Q: What does r2SCAN with HSE06's shift give for melt-quenched amorphous GeTeS (atomic ratio Ge:Te:S = 19:47:34) (remark: a learned potential made the glass)?
A: The refractive index at 1550 nm is 3.298.

Task: estimate the r2SCAN result for melt-quenched amorphous Zr5WN4 (remark: a learned potential made the glass).
Answer: density 7.653 g/cm³ and formation energy -1.14 eV/atom

Task: estimate the r2SCAN with HSE06's shift result for melt-quenched amorphous AsSeS (atomic ratio As:Se:S = 17:63:20) (remark: a learned potential made the glass).
Answer: refractive index at 1550 nm 2.602

Task: estimate the r2SCAN+rVV10 result for melt-quenched amorphous Si–Zr–O–N (34 at.% Si, 5.1 at.% Zr, 26.2 at.% O and 34.7 at.% N) (remark: a learned potential made the glass).
Answer: density 3.238 g/cm³, Young's modulus 169 GPa, mean coordination of the cations 4.26, mean bond length 1.787 Å and formation energy -1.88 eV/atom

Task: estimate the r2SCAN with HSE06's shift result for amorphous Si52Al31Zr17 oxynitride with 52% N (remark: a learned potential made the glass).
Answer: computed Tauc gap 3.87 eV and refractive index at 633 nm 1.983

Q: What does r2SCAN with HSE06's shift give for melt-quenched amorphous Si–Y–Al–O–N (15 at.% Si, 14.5 at.% Y, 13.2 at.% Al, 28.6 at.% O and 28.6 at.% N) (remark: a learned potential made the glass)?
A: The computed Tauc gap is 4.28 eV and the refractive index at 633 nm is 1.991.

Task: estimate the r2SCAN with HSE06's shift result for melt-quenched amorphous In–Ge–W–O (17.3 at.% In, 9.8 at.% Ge, 6.8 at.% W and 66 at.% O) (remark: a learned potential made the glass).
Answer: computed Tauc gap 3.72 eV and refractive index at 633 nm 1.981

Q: What does r2SCAN+rVV10 give for melt-quenched amorphous Zn–Ge–W–Al–O (18.7 at.% Zn, 9.3 at.% Ge, 7.5 at.% W, 1.9 at.% Al and 62.6 at.% O) (remark: a learned potential made the glass)?
A: The density is 5.364 g/cm³, the Young's modulus is 65.9 GPa, the mean coordination of the cations is 4.51, the mean bond length is 1.899 Å and the formation energy is -1.90 eV/atom.

Task: estimate the r2SCAN result for melt-quenched amorphous Ta–Hf–Al–Nb–O (14.9 at.% Ta, 8.1 at.% Hf, 4.7 at.% Al, 3.4 at.% Nb and 68.9 at.% O) (remark: a learned potential made the glass).
Answer: static dielectric constant 15.9

Q: What does r2SCAN with HSE06's shift give for melt-quenched amorphous SbSeS (atomic ratio Sb:Se:S = 50:27:23) (remark: a learned potential made the glass; this method failed a lab check: Tauc gap, between like materials)?
A: The computed Tauc gap is 0.991 eV.

Task: estimate the r2SCAN+rVV10 result for amorphous Si50Ca29B21 oxynitride with 13% N (remark: a learned potential made the glass).
Answer: density 2.605 g/cm³, Young's modulus 74.2 GPa, mean coordination of the cations 4.44, mean bond length 1.927 Å and formation energy -2.76 eV/atom

Q: What does r2SCAN give for melt-quenched amorphous Al–La–Si–O (16.9 at.% Al, 13.8 at.% La, 7.7 at.% Si and 61.5 at.% O) (remark: a learned potential made the glass)?
A: The formation energy is -3.331 eV/atom.